Calculated properties

When antisite sulfur on the zinc sublattice in sphalerite (zinc sulfide) (defect charge of 0) is calculated with r2SCAN (remark: such values missed their lab check, which had only other elements), the initial-state S 2p binding-energy shift from the perfect crystal (one atom 0.0 Å from the defect's centre) is 1.41 eV, the initial-state S 2p binding-energy shift from the perfect crystal (mean over 2 atoms 2.2 Å from the defect's centre) is 0.85 eV, the initial-state S 2p binding-energy shift from the perfect crystal (one atom 2.6 Å from the defect's centre) is -0.19 eV, the initial-state S 2p binding-energy shift from the perfect crystal (one atom 3.2 Å from the defect's centre) is -1.03 eV, the initial-state Zn 2p binding-energy shift from the perfect crystal (one atom 3.3 Å from the defect's centre, the lower in value of 2 sorts there) is -0.10 eV and the initial-state Zn 2p binding-energy shift from the perfect crystal (mean over 2 atoms 3.3 Å from the defect's centre, the higher in value of 2 sorts there) is 0.07 eV.